DFT results

Task: estimate the TASK on r2SCAN geometries result for AlP (space group F-43m) doped with Te to 1.5×10²¹ cm⁻³ (6.25% substitution of P) (without spin-orbit coupling, periodic arrangement of neutral dopant atoms, undoped bulk r2SCAN cell dimensions) (remark: not checked against measurements).
Answer: energy shift on doping of the lowest component of the split conduction band minimum -0.515 eV, spectral weight of the lowest CBM-derived level 33 %, shift of the second-lowest split CBM level upon doping 0.007 eV and unfolded spectral weight of the second-lowest component of the split conduction band minimum 66 %

Task: estimate the r²SCAN result for AlN (space group P63mc) with 1.39% S occupancy of the N sites (6.7×10²⁰ S atoms per cm³) (periodic neutral doping, host r2SCAN lattice, single mirror plane at the site, without spin-orbit coupling) (remark: not checked against measurements).
Answer: change in energy on doping of the lowest component of the split majority-spin conduction band edge -1.007 eV, spectral weight of the lowest sublevel of the split conduction band edge (majority spin) 13 %, doping-induced shift of the second-lowest majority-spin CBM sublevel 0.101 eV and percentage spectral weight of the second-lowest split CBM level, majority-spin channel 84 %

Q: What does HSE06 on r2SCAN geometries give for c-BN:S (F-43m) with S_N on 1.56% of N sites, 1.3×10²¹ cm⁻³ (without spin-orbit coupling, periodic arrangement of neutral dopant atoms, undoped bulk r2SCAN cell dimensions) (remark: not checked against measurements)?
A: The energy shift on doping of the lowest component of the split conduction band minimum is -0.231 eV, the spectral weight of the lowest CBM-derived level is 33 %, the shift of the second-lowest split CBM level upon doping is -0.176 eV and the unfolded spectral weight of the second-lowest component of the split conduction band minimum is 66 %.

Task: estimate the HSE06 on r2SCAN geometries result for Si3Ge (P-4m2) with V on 6.25% of the Ge sites (7.5×10²⁰ cm⁻³) (ordered alloy, periodic array of neutral dopants, at the undoped r2SCAN lattice, no spin-orbit coupling) (remark: not checked against measurements; the conduction band edge is ill-defined).
Answer: change in energy on doping of the lowest minority-spin level arising from the splitting of the conduction band edge -0.084 eV, spectral weight carried by the lowest level split from the bottom of the conduction band, for minority spin 53 %, energy shift on doping of the second-lowest component of the split conduction band minimum in the minority-spin channel 0.282 eV and host CBM character of the second-lowest CBM-derived minority-spin level 35 %

Q: What does r²SCAN give for c-BN:C (F-43m) with C_B on 3.12% of B sites, 2.7×10²¹ cm⁻³ (periodic impurity array (q = 0), undoped r2SCAN latt. params., site sym. 3m, w/o SOC) (remark: not checked against measurements)?
A: The change in energy on doping of the lowest component of the split majority-spin conduction band edge is -1.914 eV, the spectral weight of the lowest sublevel of the split conduction band edge (majority spin) is 9 %, the doping-induced shift of the second-lowest majority-spin CBM sublevel is 0.029 eV, the percentage spectral weight of the second-lowest split CBM level, majority-spin channel is 66 %, the shift upon doping of the third-lowest split CB-edge level, spin-majority is 0.454 eV and the spectral weight of the third-lowest level into which the conduction band edge splits, majority spin is 23 %.

Task: estimate the r²SCAN result for GaAlAs2 (P-4m2) with S on 3.12% of the As sites (6.8×10²⁰ cm⁻³) (ordered alloy, periodic array of neutral dopants, at the undoped r2SCAN lattice, no spin-orbit coupling) (remark: not checked against measurements).
Answer: energy shift on doping of the lowest component of the split conduction band minimum -0.204 eV, spectral weight of the lowest CBM-derived level 31 %, shift of the second-lowest split CBM level upon doping -0.043 eV, unfolded spectral weight of the second-lowest component of the split conduction band minimum 49 %, doping-induced shift of the third-lowest sublevel of the split conduction band edge 0.039 eV and spectral weight of the third-lowest CBM-derived level 17 %

Q: What does HSE06 on r2SCAN geometries give for MgZnO2 (Pmc21) with Hf replacing 6.25% of the Zn atoms, i.e. 1.3×10²¹ Hf atoms per cm³ (non-SOC calculation, ordered alloy host at its undoped r2SCAN lattice constants, periodic neutral impurity array) (remark: not checked against measurements; the conduction band edge is ill-defined)?
A: The energy shift on doping of the lowest component of the split conduction band minimum is -0.795 eV, the spectral weight of the lowest CBM-derived level is 59 %, the shift of the second-lowest split CBM level upon doping is 0.897 eV and the unfolded spectral weight of the second-lowest component of the split conduction band minimum is 37 %.

Q: What does TASK on r2SCAN geometries give for cubic SrTiO3 (Pm-3m) with Ce on 6.25% of the Ti sites (1.0×10²¹ cm⁻³) (periodic array of neutral dopants, at the undoped r2SCAN lattice, no spin-orbit coupling) (remark: not checked against measurements; forms that distort the whole host were lower)?
A: The energy shift on doping of the lowest component of the split conduction band minimum is 0.067 eV, the spectral weight of the lowest CBM-derived level is 74 %, the shift of the second-lowest split CBM level upon doping is 0.354 eV and the unfolded spectral weight of the second-lowest component of the split conduction band minimum is 22 %.

Task: estimate the HSE06 on r2SCAN geometries result for the 4H polytype of SiC (P6₃mc) with selenium substituted for 2.78% of its silicon atoms (1.3×10²¹ dopants per cm³) (neutral impurity under periodic boundary conditions, cubic-like (k) site surrounded by 4 C, site-symmetry group 3m, cell held at the undoped r2SCAN lattice, without spin-orbit coupling) (remark: not checked against measurements; another form is close in energy, and other methods may prefer it).
Answer: energy shift on doping of the lowest component of the split conduction band minimum -0.214 eV, spectral weight of the lowest CBM-derived level 71 %, shift of the second-lowest split CBM level upon doping 0.328 eV and unfolded spectral weight of the second-lowest component of the split conduction band minimum 17 %

Task: estimate the r2SCAN on r2SCAN+rVV10 geometries result for Cl-doped 2H-WSe2 (P63/mmc, 6.25% of Se sites substituted, 2.0×10²¹ cm⁻³) (layered bulk, periodic dopants (q = 0), undoped r2SCAN+rVV10 cell, w/o SOC) (remark: not checked against measurements).
Answer: energy shift on doping of the lowest component of the split conduction band minimum -0.342 eV, spectral weight of the lowest CBM-derived level 23 %, shift of the second-lowest split CBM level upon doping -0.124 eV, unfolded spectral weight of the second-lowest component of the split conduction band minimum 48 %, doping-induced shift of the third-lowest sublevel of the split conduction band edge -0.058 eV and spectral weight of the third-lowest CBM-derived level 13 %

Q: What does LAK on r2SCAN geometries give for wz-CdSe (P6_3mc) with Ga substituting on 6.25% of the Cd sites, 1.1×10²¹ cm⁻³ (ordered neutral dopants, r2SCAN+rVV10 lattice parameters of the pristine host, spin-orbit coupling neglected) (remark: not checked against measurements)?
A: The energy shift on doping of the lowest component of the split conduction band minimum is -0.287 eV, the spectral weight of the lowest CBM-derived level is 83 %, the shift of the second-lowest split CBM level upon doping is 0.745 eV and the unfolded spectral weight of the second-lowest component of the split conduction band minimum is 15 %.

Task: estimate the TASK on r2SCAN geometries result for GaAs (F-43m) with Pb on 1.56% of the Ga sites (3.4×10²⁰ cm⁻³) (periodic array of neutral dopants, at the undoped r2SCAN lattice, no spin-orbit coupling) (remark: not checked against measurements; the conduction band edge is ill-defined).
Answer: change in energy on doping of the lowest minority-spin level arising from the splitting of the conduction band edge -0.276 eV, spectral weight carried by the lowest level split from the bottom of the conduction band, for minority spin 23 %, energy shift on doping of the second-lowest component of the split conduction band minimum in the minority-spin channel 0.035 eV and host CBM character of the second-lowest CBM-derived minority-spin level 75 %

Q: What does HSE06 on r2SCAN geometries give for Te-substituted β-Ga2O3 (C2/m, Te on Ga sites, Te/(Te+Ga) = 4.17 at.%, 1.6×10²¹ cm⁻³) (neutral dopant in a periodic supercell, site coordinated by 6 O, undoped r2SCAN lattice parameters, Cs site symmetry, without SOC) (remark: not checked against measurements; another form is close in energy, and other methods may prefer it; the conduction band edge is ill-defined)?
A: The change in energy on doping of the lowest minority-spin level arising from the splitting of the conduction band edge is -2.855 eV, the spectral weight carried by the lowest level split from the bottom of the conduction band, for minority spin is 19 %, the energy shift on doping of the second-lowest component of the split conduction band minimum in the minority-spin channel is 0.361 eV and the host CBM character of the second-lowest CBM-derived minority-spin level is 78 %.

Task: estimate the LAK on r2SCAN+rVV10 geometries result for Sb-doped 2H-MoSe2 (P63/mmc, 6.25% of Se sites substituted, 2.0×10²¹ cm⁻³) (layered bulk, periodic dopants (q = 0), undoped r2SCAN+rVV10 cell, w/o SOC) (remark: not checked against measurements).
Answer: change in energy on doping of the lowest minority-spin level arising from the splitting of the conduction band edge 0.047 eV, spectral weight carried by the lowest level split from the bottom of the conduction band, for minority spin 86 %, energy shift on doping of the second-lowest component of the split conduction band minimum in the minority-spin channel 0.193 eV and host CBM character of the second-lowest CBM-derived minority-spin level 9 %

Q: What does r²SCAN give for SiGe (space group F-43m) doped with 7.3×10²⁰ cm⁻³ O occupying 3.12% of the Ge sublattice (ordered alloy, periodic array of neutral dopants, at the undoped r2SCAN lattice, site symmetry mm2, no spin-orbit coupling) (remark: not checked against measurements)?
A: The energy shift on doping of the lowest component of the split conduction band minimum is -0.018 eV, the spectral weight of the lowest CBM-derived level is 79 %, the shift of the second-lowest split CBM level upon doping is 0.113 eV and the unfolded spectral weight of the second-lowest component of the split conduction band minimum is 12 %.

Task: estimate the LAK on r2SCAN geometries result for Pb-substituted β-Ga2O3 (C2/m, Pb on Ga sites, Pb/(Pb+Ga) = 8.33 at.%, 3.2×10²¹ cm⁻³) (neutral dopant in a periodic supercell, site coordinated by 6 O, undoped r2SCAN lattice parameters, Cs site symmetry, without SOC) (remark: not checked against measurements; its carriers are neither clearly free nor bound; the conduction band edge is ill-defined).
Answer: change in energy on doping of the lowest component of the split majority-spin conduction band edge -1.637 eV, spectral weight of the lowest sublevel of the split conduction band edge (majority spin) 52 %, doping-induced shift of the second-lowest majority-spin CBM sublevel 0.993 eV and percentage spectral weight of the second-lowest split CBM level, majority-spin channel 45 %